Simulation summary

r2SCAN gives monoclinic Cu<sub>2</sub>AlSe<sub>2</sub>S [#9] a Se rms displacement from equilibrium along a, ⟨u_a²⟩^(1/2), at 298 K of 0.097 Å, a √⟨u_b²⟩ of Se at 298 K of 0.099 Å, a root-mean-square displacement of selenium along the c axis at 298 K of 0.100 Å, a S rms displacement from equilibrium along a, ⟨u_a²⟩^(1/2), at 298 K of 0.097 Å, a √⟨u_b²⟩ of S at 298 K of 0.095 Å and a root-mean-square displacement of sulfur along the c axis at 298 K of 0.093 Å.
r²SCAN+rVV10 gives Janus SnSeS [#156] a root-mean-square displacement of tin along the c axis at 298 K of 0.149 Å, a root mean square atomic displacement (Sn, ⊥ c, 298 K) of 0.085 Å, a root-mean-square displacement of selenium along the c axis at 298 K of 0.130 Å, a root mean square atomic displacement (Se, ⊥ c, 298 K) of 0.098 Å, a root-mean-square displacement of sulfur along the c axis at 298 K of 0.130 Å and a root mean square atomic displacement (S, ⊥ c, 298 K) of 0.100 Å.
r²SCAN+rVV10 predicts that Sn2(SO4)3 [R-3] has a root-mean-square displacement of tin along the c axis at 298 K of 0.106 Å, a root mean square atomic displacement (Sn, ⊥ c, 298 K) of 0.092 Å, a root-mean-square displacement of sulfur along the c axis at 298 K of 0.104 Å, a root mean square atomic displacement (S, ⊥ c, 298 K) of 0.087 Å, a root-mean-square displacement of oxygen along the c axis at 298 K of 0.134 Å and a root mean square atomic displacement (O, ⊥ c, 298 K) of 0.116 Å.
r²SCAN+U predicts that tetragonal Sr<sub>2</sub>MnAsO<sub>6</sub> [#87] has a root-mean-square displacement of oxygen along the c axis at 298 K of 0.089 Å and a root mean square atomic displacement (O, ⊥ c, 298 K) of 0.080 Å.